| compound | space group | case | method | remark | result |
|---|---|---|---|---|---|
| hexagonal TaZn2 | No. 194 | r2SCAN structure | r2SCAN + Boltzmann transport with a constant relaxation time | this method missed its lab check on Hall coefficients for a constant mean free path; the mean Hall coefficient's sign depends on the scattering that is assumed | low-field ordinary Hall constant at 295 K for a field applied along the a direction (positive if hole-like) -8.09 ×10⁻¹⁰ m³/C; ordinary part of the weak-field Hall coefficient at 295 K for H//c (R_H < 0 if electron-like) -10.7 ×10⁻¹⁰ m³/C; ordinary Hall coefficient R_0 in the weak-field limit at 295 K, averaged over directions (negative for electron-like carriers) -8.97 ×10⁻¹⁰ m³/C |
| hexagonal ZrBe5 | No. 191 | r2SCAN structure | HSE06 + Boltzmann transport with a constant mean free path | the same calculation in r2SCAN missed its lab check | low-field ordinary Hall constant at 295 K for a field applied along the a direction (positive if hole-like) 6.07 ×10⁻¹⁰ m³/C; ordinary part of the weak-field Hall coefficient at 295 K for H//c (R_H < 0 if electron-like) 8.40 ×10⁻¹⁰ m³/C; ordinary Hall coefficient R_0 in the weak-field limit at 295 K, averaged over directions (negative for electron-like carriers) 6.85 ×10⁻¹⁰ m³/C |
| orthorhombic Zr3NiO | No. 63 | r2SCAN structure, axes a < c < b | r2SCAN+SOC + Boltzmann transport with a constant relaxation time | the same calculation in r2SCAN missed its lab check on Hall coefficients for a constant mean free path; a component's sign depends on the scattering that is assumed | low-field ordinary Hall constant at 295 K for a field applied along the a direction (positive if hole-like) -1.47 ×10⁻¹⁰ m³/C; weak-field ordinary Hall coefficient at 295 K with the magnetic field along the b axis -1.46 ×10⁻¹⁰ m³/C; ordinary part of the weak-field Hall coefficient at 295 K for H//c (R_H < 0 if electron-like) -0.847 ×10⁻¹⁰ m³/C; ordinary Hall coefficient R_0 in the weak-field limit at 295 K, averaged over directions (negative for electron-like carriers) -1.26 ×10⁻¹⁰ m³/C |
| tetragonal RbAgF3 | No. 140 | r2SCAN structure | LAK + Boltzmann transport with a constant relaxation time | the same calculation in r2SCAN missed its lab check on Hall coefficients for a constant mean free path; the mean Hall coefficient's sign depends on the scattering that is assumed | low-field ordinary Hall constant at 295 K for a field applied along the a direction (positive if hole-like) 1.64 ×10⁻¹⁰ m³/C; ordinary part of the weak-field Hall coefficient at 295 K for H//c (R_H < 0 if electron-like) 8.16 ×10⁻¹⁰ m³/C; ordinary Hall coefficient R_0 in the weak-field limit at 295 K, averaged over directions (negative for electron-like carriers) 3.81 ×10⁻¹⁰ m³/C |
| hexagonal CaHgPb | No. 194 | r2SCAN structure | r2SCAN + Boltzmann transport with a constant relaxation time | this method missed its lab check on Hall coefficients for a constant mean free path | low-field ordinary Hall constant at 295 K for a field applied along the a direction (positive if hole-like) -4.58 ×10⁻¹⁰ m³/C; ordinary part of the weak-field Hall coefficient at 295 K for H//c (R_H < 0 if electron-like) -6.04 ×10⁻¹⁰ m³/C; ordinary Hall coefficient R_0 in the weak-field limit at 295 K, averaged over directions (negative for electron-like carriers) -5.07 ×10⁻¹⁰ m³/C |
| tetragonal InBi | No. 129 | r2SCAN structure | PBEsol + Boltzmann transport with a constant mean free path | the same calculation in r2SCAN missed its lab check; without dispersion, so weakly bound layers or chains may lie too far apart; the mean Hall coefficient's sign depends on the scattering that is assumed | low-field ordinary Hall constant at 295 K for a field applied along the a direction (positive if hole-like) 3.59 ×10⁻¹⁰ m³/C; ordinary part of the weak-field Hall coefficient at 295 K for H//c (R_H < 0 if electron-like) 10.8 ×10⁻¹⁰ m³/C; ordinary Hall coefficient R_0 in the weak-field limit at 295 K, averaged over directions (negative for electron-like carriers) 5.99 ×10⁻¹⁰ m³/C |
| hexagonal LuPt2B | No. 180 | r2SCAN structure | r2SCAN+SOC + Boltzmann transport with a constant relaxation time | the same calculation in r2SCAN missed its lab check on Hall coefficients for a constant mean free path; the mean Hall coefficient's sign depends on the scattering that is assumed | low-field ordinary Hall constant at 295 K for a field applied along the a direction (positive if hole-like) -18.8 ×10⁻¹⁰ m³/C; ordinary part of the weak-field Hall coefficient at 295 K for H//c (R_H < 0 if electron-like) 32.1 ×10⁻¹⁰ m³/C; ordinary Hall coefficient R_0 in the weak-field limit at 295 K, averaged over directions (negative for electron-like carriers) -1.84 ×10⁻¹⁰ m³/C |
| orthorhombic Y3Rh3Ga8 | No. 71 | r2SCAN structure, axes a < b < c | r2SCAN+SOC + Boltzmann transport with a constant mean free path | the same calculation in r2SCAN missed its lab check; the mean Hall coefficient's sign depends on the scattering that is assumed | low-field ordinary Hall constant at 295 K for a field applied along the a direction (positive if hole-like) -2.90 ×10⁻¹⁰ m³/C; weak-field ordinary Hall coefficient at 295 K with the magnetic field along the b axis 2.38 ×10⁻¹⁰ m³/C; ordinary part of the weak-field Hall coefficient at 295 K for H//c (R_H < 0 if electron-like) 2.74 ×10⁻¹⁰ m³/C; ordinary Hall coefficient R_0 in the weak-field limit at 295 K, averaged over directions (negative for electron-like carriers) 0.741 ×10⁻¹⁰ m³/C |
| triclinic CsHg | No. 2 | r2SCAN structure, axes a < b < c | LAK + Boltzmann transport with a constant relaxation time | the same calculation in r2SCAN missed its lab check on Hall coefficients for a constant mean free path; the mean Hall coefficient's sign depends on the scattering that is assumed | ordinary Hall coefficient R_0 in the weak-field limit at 295 K, averaged over directions (negative for electron-like carriers) -0.934 ×10⁻¹⁰ m³/C |
| tetragonal LiCu2P2 | No. 139 | r2SCAN structure | r2SCAN + Boltzmann transport with a constant mean free path | this method missed its lab check | low-field ordinary Hall constant at 295 K for a field applied along the a direction (positive if hole-like) 2.65 ×10⁻¹⁰ m³/C; ordinary part of the weak-field Hall coefficient at 295 K for H//c (R_H < 0 if electron-like) 1.55 ×10⁻¹⁰ m³/C; ordinary Hall coefficient R_0 in the weak-field limit at 295 K, averaged over directions (negative for electron-like carriers) 2.28 ×10⁻¹⁰ m³/C |
| CsCl-type LiTl | - | r2SCAN structure | LAK + Boltzmann transport with a constant relaxation time | the same calculation in r2SCAN missed its lab check on Hall coefficients for a constant mean free path | ordinary R_H (295 K, B → 0) -0.027 ×10⁻¹⁰ m³/C |
| potarite (PdHg) | - | - | PBEsol + Boltzmann transport with electron-phonon scattering | the same calculation in r2SCAN missed its lab check on Hall coefficients for a constant mean free path | low-field ordinary Hall constant at 295 K for a field applied along the a direction (positive if hole-like) -0.416 ×10⁻¹⁰ m³/C; ordinary part of the weak-field Hall coefficient at 295 K for H//c (R_H < 0 if electron-like) 0.698 ×10⁻¹⁰ m³/C; ordinary Hall coefficient R_0 in the weak-field limit at 295 K, averaged over directions (negative for electron-like carriers) -0.045 ×10⁻¹⁰ m³/C |
| cubic Ir3Ge7 | No. 229 | r2SCAN structure | LAK + Boltzmann transport with a constant mean free path | the same calculation in r2SCAN missed its lab check; its Fermi surface is small, so slight doping could change this greatly | ordinary R_H (295 K, B → 0) 299 ×10⁻¹⁰ m³/C |
| cubic CaPb3 | No. 221 | r2SCAN structure | HSE06 + Boltzmann transport with a constant relaxation time | the same calculation in r2SCAN missed its lab check on Hall coefficients for a constant mean free path; the lattice has imaginary phonons at 295 K in one or more functionals | ordinary R_H (295 K, B → 0) -7.66 ×10⁻¹⁰ m³/C |
| monoclinic Lu2Mo2C3 | No. 12 | r2SCAN structure, axes b < c < a | LAK + Boltzmann transport with a constant relaxation time | the same calculation in r2SCAN missed its lab check on Hall coefficients for a constant mean free path; the mean Hall coefficient's sign depends on the scattering that is assumed; so anisotropic that a polycrystal's value can lie far from the mean | ordinary Hall coefficient R_0 in the weak-field limit at 295 K, averaged over directions (negative for electron-like carriers) -4.76 ×10⁻¹⁰ m³/C |
| cubic Li2IrGa | No. 216 | r2SCAN structure | HSE06 + Boltzmann transport with a constant relaxation time | the same calculation in r2SCAN missed its lab check on Hall coefficients for a constant mean free path; the mean Hall coefficient's sign depends on the scattering that is assumed | ordinary R_H (295 K, B → 0) 0.228 ×10⁻¹⁰ m³/C |
| tetragonal Ti2Cd | No. 139 | r2SCAN structure | r2SCAN + Boltzmann transport with a constant mean free path | this method missed its lab check; a component's sign depends on the scattering that is assumed | low-field ordinary Hall constant at 295 K for a field applied along the a direction (positive if hole-like) 8.01 ×10⁻¹⁰ m³/C; ordinary part of the weak-field Hall coefficient at 295 K for H//c (R_H < 0 if electron-like) -6.84 ×10⁻¹⁰ m³/C; ordinary Hall coefficient R_0 in the weak-field limit at 295 K, averaged over directions (negative for electron-like carriers) 3.06 ×10⁻¹⁰ m³/C |
| orthorhombic LaSn2 | No. 65 | r2SCAN structure, axes a < c < b | r2SCAN+SOC + Boltzmann transport with a constant relaxation time | the same calculation in r2SCAN missed its lab check on Hall coefficients for a constant mean free path | low-field ordinary Hall constant at 295 K for a field applied along the a direction (positive if hole-like) 5.90 ×10⁻¹⁰ m³/C; weak-field ordinary Hall coefficient at 295 K with the magnetic field along the b axis -4.36 ×10⁻¹⁰ m³/C; ordinary part of the weak-field Hall coefficient at 295 K for H//c (R_H < 0 if electron-like) 3.11 ×10⁻¹⁰ m³/C; ordinary Hall coefficient R_0 in the weak-field limit at 295 K, averaged over directions (negative for electron-like carriers) 1.55 ×10⁻¹⁰ m³/C |
| monoclinic La2AuP2O | No. 12 | r2SCAN structure, axes b < c < a | PBEsol + Boltzmann transport with a constant mean free path | the same calculation in r2SCAN missed its lab check; its Fermi surface is small, so slight doping could change this greatly; it has a gap, or nearly one, in some functional, so may be no metal; a component's sign depends on the scattering that is assumed; so anisotropic that a polycrystal's value can lie far from the mean | ordinary Hall coefficient R_0 in the weak-field limit at 295 K, averaged over directions (negative for electron-like carriers) -106 ×10⁻¹⁰ m³/C |
| tetragonal BaMg2Ge2 | No. 139 | r2SCAN structure | r2SCAN + Boltzmann transport with a constant mean free path | this method missed its lab check; the mean Hall coefficient's sign depends on the scattering that is assumed; the bands' parts of the mean Hall coefficient nearly cancel, so unequal scattering could change even its sign | low-field ordinary Hall constant at 295 K for a field applied along the a direction (positive if hole-like) 1.19 ×10⁻¹⁰ m³/C; ordinary part of the weak-field Hall coefficient at 295 K for H//c (R_H < 0 if electron-like) -4.99 ×10⁻¹⁰ m³/C; ordinary Hall coefficient R_0 in the weak-field limit at 295 K, averaged over directions (negative for electron-like carriers) -0.868 ×10⁻¹⁰ m³/C |
| cubic Mo3Pt2N | No. 213 | r2SCAN structure | LAK + Boltzmann transport with a constant relaxation time | the same calculation in r2SCAN missed its lab check on Hall coefficients for a constant mean free path | ordinary R_H (295 K, B → 0) -0.351 ×10⁻¹⁰ m³/C |
| hexagonal BaSn3 | No. 194 | r2SCAN structure | HSE06 + Boltzmann transport with a constant mean free path | the same calculation in r2SCAN missed its lab check; so anisotropic that a polycrystal's value can lie far from the mean | low-field ordinary Hall constant at 295 K for a field applied along the a direction (positive if hole-like) -2.08 ×10⁻¹⁰ m³/C; ordinary part of the weak-field Hall coefficient at 295 K for H//c (R_H < 0 if electron-like) -11.4 ×10⁻¹⁰ m³/C; ordinary Hall coefficient R_0 in the weak-field limit at 295 K, averaged over directions (negative for electron-like carriers) -5.17 ×10⁻¹⁰ m³/C |
| tetragonal CaRh2Si2 | No. 139 | r2SCAN structure | r2SCAN + Boltzmann transport with a constant relaxation time | this method missed its lab check on Hall coefficients for a constant mean free path; the mean Hall coefficient's sign depends on the scattering that is assumed | low-field ordinary Hall constant at 295 K for a field applied along the a direction (positive if hole-like) 3.43 ×10⁻¹⁰ m³/C; ordinary part of the weak-field Hall coefficient at 295 K for H//c (R_H < 0 if electron-like) -0.207 ×10⁻¹⁰ m³/C; ordinary Hall coefficient R_0 in the weak-field limit at 295 K, averaged over directions (negative for electron-like carriers) 2.22 ×10⁻¹⁰ m³/C |
| Heusler LiRhGa2 | - | r2SCAN structure | r2SCAN + Boltzmann transport with a constant relaxation time | this method missed its lab check on Hall coefficients for a constant mean free path | ordinary R_H (295 K, B → 0) 1.01 ×10⁻¹⁰ m³/C |
| tetragonal Hf2Ni | No. 140 | r2SCAN structure | PBEsol + Boltzmann transport with a constant relaxation time | the same calculation in r2SCAN missed its lab check on Hall coefficients for a constant mean free path; a component's sign depends on the scattering that is assumed | low-field ordinary Hall constant at 295 K for a field applied along the a direction (positive if hole-like) -0.811 ×10⁻¹⁰ m³/C; ordinary part of the weak-field Hall coefficient at 295 K for H//c (R_H < 0 if electron-like) -2.92 ×10⁻¹⁰ m³/C; ordinary Hall coefficient R_0 in the weak-field limit at 295 K, averaged over directions (negative for electron-like carriers) -1.51 ×10⁻¹⁰ m³/C |
| hexagonal MoAl5 | No. 182 | r2SCAN structure | HSE06 + Boltzmann transport with a constant relaxation time | the same calculation in r2SCAN missed its lab check on Hall coefficients for a constant mean free path; a component's sign depends on the scattering that is assumed | low-field ordinary Hall constant at 295 K for a field applied along the a direction (positive if hole-like) -3.75 ×10⁻¹⁰ m³/C; ordinary part of the weak-field Hall coefficient at 295 K for H//c (R_H < 0 if electron-like) -1.68 ×10⁻¹⁰ m³/C; ordinary Hall coefficient R_0 in the weak-field limit at 295 K, averaged over directions (negative for electron-like carriers) -3.06 ×10⁻¹⁰ m³/C |
| orthorhombic Pt2NiGe | No. 69 | r2SCAN structure, axes a < b < c | HSE06 + Boltzmann transport with a constant mean free path | the same calculation in r2SCAN missed its lab check; the mean Hall coefficient's sign depends on the scattering that is assumed | low-field ordinary Hall constant at 295 K for a field applied along the a direction (positive if hole-like) 4.01 ×10⁻¹⁰ m³/C; weak-field ordinary Hall coefficient at 295 K with the magnetic field along the b axis 3.76 ×10⁻¹⁰ m³/C; ordinary part of the weak-field Hall coefficient at 295 K for H//c (R_H < 0 if electron-like) -0.046 ×10⁻¹⁰ m³/C; ordinary Hall coefficient R_0 in the weak-field limit at 295 K, averaged over directions (negative for electron-like carriers) 2.57 ×10⁻¹⁰ m³/C |
| antiperovskite Sc3InC | Pm-3m | r2SCAN structure | LAK + Boltzmann transport with a constant relaxation time | the same calculation in r2SCAN missed its lab check on Hall coefficients for a constant mean free path; its Fermi surface is small, so slight doping could change this greatly | ordinary R_H (295 K, B → 0) -119 ×10⁻¹⁰ m³/C |
| tetragonal LaPtGe | No. 109 | r2SCAN structure | PBEsol + Boltzmann transport with a constant mean free path | the same calculation in r2SCAN missed its lab check | low-field ordinary Hall constant at 295 K for a field applied along the a direction (positive if hole-like) 3.28 ×10⁻¹⁰ m³/C; ordinary part of the weak-field Hall coefficient at 295 K for H//c (R_H < 0 if electron-like) -0.302 ×10⁻¹⁰ m³/C; ordinary Hall coefficient R_0 in the weak-field limit at 295 K, averaged over directions (negative for electron-like carriers) 2.09 ×10⁻¹⁰ m³/C |
| orthorhombic ZrPt | No. 63 | r2SCAN structure, axes a < c < b | HSE06 + Boltzmann transport with a constant relaxation time | the same calculation in r2SCAN missed its lab check on Hall coefficients for a constant mean free path; the lattice has imaginary phonons at 295 K in one or more functionals | low-field ordinary Hall constant at 295 K for a field applied along the a direction (positive if hole-like) -8.80 ×10⁻¹⁰ m³/C; weak-field ordinary Hall coefficient at 295 K with the magnetic field along the b axis -3.00 ×10⁻¹⁰ m³/C; ordinary part of the weak-field Hall coefficient at 295 K for H//c (R_H < 0 if electron-like) -3.44 ×10⁻¹⁰ m³/C; ordinary Hall coefficient R_0 in the weak-field limit at 295 K, averaged over directions (negative for electron-like carriers) -5.08 ×10⁻¹⁰ m³/C |
| hexagonal LaAg3Al2 | No. 191 | r2SCAN structure | HSE06 + Boltzmann transport with a constant relaxation time | the same calculation in r2SCAN missed its lab check on Hall coefficients for a constant mean free path | low-field ordinary Hall constant at 295 K for a field applied along the a direction (positive if hole-like) 0.144 ×10⁻¹⁰ m³/C; ordinary part of the weak-field Hall coefficient at 295 K for H//c (R_H < 0 if electron-like) 5.38 ×10⁻¹⁰ m³/C; ordinary Hall coefficient R_0 in the weak-field limit at 295 K, averaged over directions (negative for electron-like carriers) 1.89 ×10⁻¹⁰ m³/C |
| trigonal K2Hg7 | No. 164 | r2SCAN structure | LAK + Boltzmann transport with a constant mean free path | the same calculation in r2SCAN missed its lab check | low-field ordinary Hall constant at 295 K for a field applied along the a direction (positive if hole-like) -3.69 ×10⁻¹⁰ m³/C; ordinary part of the weak-field Hall coefficient at 295 K for H//c (R_H < 0 if electron-like) 4.03 ×10⁻¹⁰ m³/C; ordinary Hall coefficient R_0 in the weak-field limit at 295 K, averaged over directions (negative for electron-like carriers) -1.11 ×10⁻¹⁰ m³/C |